Compound, Symmetry, Functional, Theoretical energy band gap [eV]
FeCoPt4Ni4, No. 99, HSE12s, 0.0